| Compound | Symmetry | Case | Method | Result |
|---|---|---|---|---|
| HfZrSi2O8 | C2/m | neutral Si vacancy, 36-atom cell | LDA | calculated largest energy gap near the Fermi level 2.455 eV; calculated ε(lowest unoccupied) − ε(highest occupied) 0.416 eV |
| lead cadmium telluride Pb4CdTe5 | I4/m, #87 | (110) slab, film 14.2 angstroms in thickness | PBEsol | surface formation energy 0.32 J/m² |